First-principles data

compound; symmetry; theory; R(450 nm) [%]; R(550 nm) [%]; R(633 nm) [%]; R(650 nm) [%]
MgPt7 intermetallic; Fm-3m; r²SCAN; 65; 74; 79; 79
Sr2IrC (strontium iridium carbide); Immm; r2SCAN+rVV10; 37; 39; 46; 48
Hf4Ru5Ga; P4/mmm; r²SCAN; 47; 48; 50; 52
ThRu2B2 (thorium ruthenium boride); Fddd; r²SCAN; 48; 49; 54; 54
Sc2CoNi intermetallic; Fm-3m; r²SCAN; 39; 42; 47; 49
La2RhPtP2 (lanthanum rhodium platinum phosphide); P-6m2; r²SCAN; 42; 33; 40; 42
Zr4Sb3 (zirconium antimonide); I-43d; r²SCAN; 39; 42; 50; 51
Hf3InP (hafnium indium phosphide); Cmcm; r²SCAN; 45; 47; 49; 49